Computed values

| Compound | Symmetry | Functional | Result |
|---|---|---|---|
| antifluorite Rh2As | - | DFT (r2SCAN) | mean Rh Bader volume 16.4 Å3; mean As Bader volume 13.3 Å3 |
| Pt5InTe | P4/mmm | DFT (r2SCAN) | ΔE_f -0.3 eV/atom |
| Fr2Na3Cl5 | Immm | r2SCAN+rVV10 | volume per atom 31 Å³ per atom |
| Ag3Zn3Al2 | C2/m | DFT (r2SCAN) | absorptive part of the interband relative permittivity at 0.5 eV 104; absorptive part of the interband relative permittivity at 0.75 eV 72; absorptive part of the interband relative permittivity at 1 eV 53; absorptive part of the interband relative permittivity at 1.25 eV 41; absorptive part of the interband relative permittivity at 1.5 eV 35; absorptive part of the interband relative permittivity at 2 eV 27 |